Simulation summary

Within LAK on r²SCAN geometries, an O atom (bonded to 2 In, 1 Ga and 1 Zn; 2.80 Å from the defect) at an O vacancy holding one H (charge +1; as H on metal; the missing O was bonded to 3 In and 1 Zn; nearest metals Zn at 1.8 Å, In at 2.1 Å, In at 2.4 Å, In at 2.5 Å and Ga at 3.6 Å) in amorphous form of InGaZnO4 (remark: such values missed their lab check; a learned potential made the glass) is found to have a ¹⁷O quadrupole coupling constant (C_Q) of 2.34 MHz.